Calculated properties

Within r2SCAN, CaNiPN(100) (space group P4/nmm, no. 129) (film thickness 9.0 Å) is found to have a surface energy per unit area of 1.4 J m⁻².

A neutral Se vacancy defect (VSe) (6-fold site) in Sb$_3$Se$_4$ (space group R$\bar{3}$m, no. 166) (supercell size: 49 atoms) was studied in TM, where its density of states within about 0.4 eV of the Fermi energy equals 0.250 states/eV per atom.

Within SCAN+rVV10, a neutral As vacancy defect (VAs) in BaCuAsS$_4$ (space group I$\bar{4}$, no. 82) (supercell size: 28 atoms) is found to have a calculated largest E$_g$ near the Fermi energy of 1.124 eV and a calculated E$_{gap}$ (HOMO-LUMO) of 0.000 eV.

A (100) film of HgTlCl (about 9 Å thick (on the ordered crystal's own axes), with Br for the outermost Cl) was studied in PBEsol, where its average nearest-neighbor distance equals 3.044 angstrom, its vertical distance between the top and bottom atoms equals 6.919 angstrom and its d$_{NN}$ between a substituted site and the rest of the film equals 2.990 angstrom.

La$_5$CoAu$_2$(100) (space group Pbam, no. 55) (film thickness 9.0 Å) was studied in r2SCAN, where its density of states within about 0.2 eV of the Fermi energy equals 1.060 states/eV per atom.

Within PBEsol, Zn incorporated on the Ga sublattice (ZnGa) in rock salt GaTe (space group Fm$\bar{3}$m, no. 225) (site fraction 1/27) (remark: doubtful) is found to have a density of states within about 0.4 eV of the Fermi energy of 0.423 states/eV per atom.

Cs$_2$NaLiGe$_2$F$_{12}$ (space group C2, no. 5) was studied in PET-MAD-S 1.6+D3(BJ) (machine-learned potential), where its transverse sound velocity v$_t$ of the polycrystalline aggregate equals 1.784 km s⁻¹ and its elastic-constant Debye temperature T$_D$ equals 229.5 K.

Ga incorporated on the Co sublattice (GaCo) (6-fold site) in Ti$_4$Co$_7$Ge$_6$ (space group Im$\bar{3}$m, no. 229) (site fraction 1/14) was studied in HSE06, where its density of states within about 0.4 eV of the Fermi energy equals 0.627 states/eV per atom.

Mo incorporated on the Hf sublattice (MoHf) (12-fold site) in Hf$_5$Te$_4$ (space group I4/m, no. 87) (dopant: Mo, 20%) was studied in mBEEF, where its density of states within about 0.4 eV of the Fermi energy equals 0.458 states/eV per atom.

V$_3$WAl$_2$C$_2$(11$\bar{2}$0) (space group P3m1, no. 156) (film thickness 4.4 Å) was studied in SOGGA, where its density of states within about 0.2 eV of the Fermi energy equals 0.535 states/eV per atom.

Ca$_4$MgSn$_3$ (space group C2/c, no. 15) was studied in HSE06, where its density of states within about 0.4 eV of the Fermi energy equals 0.569 states/eV per atom.

A 2D slab of TiV$_2$Se$_6$ (space group C2/m, no. 12) (1-layer slab) was studied in rVV10, where its density of states within about 0.2 eV of the Fermi energy equals 0.379 states/eV per atom, its spin polarisation in the vicinity of the Fermi level equals 28.98 % and its largest single-site spin moment (m$_{max}$) equals 1.074 Bohr magnetons.

Nb incorporated on the vanadium sublattice (Nb$_\text{V}$) in monoclinic LaVO$_4$ (site fraction 1/4) was studied in HSE06, where its substitution energy E$_{sub}$ equals -0.1 eV.

Within MS1, a neutral P interstitial in In5GaP4Sb2 (space group C222) (24-atom cell, from the pure elements) (remark: doubtful: it includes the strain energy of another functional's geometry) is found to have an E$_{form}$ of 2.6 eV.

Within HSE12, Bi$_2$SSe$_2$ (space group Pnma, no. 62) is found to have a calculated minimum vertical band gap of 1.893 eV.

A neutral vanadium vacancy defect (Va$_\text{V}$) in SrAlVO$_5$ (space group C2/c, no. 15) (supercell size: 32 atoms, reference: pure elements) was studied in r²SCAN+D3(BJ), where its E$_{form}$ equals 13.0 eV.